Compound, Symmetry, System, Method, Remark, Result
sphalerite-type cadmium telluride, -, "pair made of As incorporated on the Te sublattice and H in an interstitial position, charge 0, atom: Te with 4 Cd at 2.78 to 2.86 Å, 3.8 Å from the defect", r²SCAN ΔSCF, "such values missed their lab check, which had only other elements", "binding-energy shift of the Te 3d photoemission peak from its position in the defect-free material 0.13 eV; initial-state component of the tellurium 3d XPS chemical shift, referenced to the defect-free host 0.13 eV; final-state relaxation contribution to the Te 3d BE shift from the perfect-lattice value 0.00 eV"
zinc-blende gallium(III) arsenide, F-43m, "pair made of Te incorporated on the As sublattice and Zn incorporated on the Ga sublattice, charge 0, atom: Te with 3 Ga at 2.65 Å and 1 Zn at 2.68 Å, part of the defect", r²SCAN ΔSCF, "such values missed their lab check, which had only other elements; one k-point can split like atoms by about 0.3 eV", "Te 3d BE shift referenced to the tellurium-on-arsenic defect with charge +1 -0.44 eV; Te 3d BE shift due to initial-state effects, relative to the Te-on-As defect at q = +1 -0.47 eV; Te 3d XPS shift due to final-state effects (referenced to tellurium substituting for arsenic in the +1 charge state) 0.03 eV"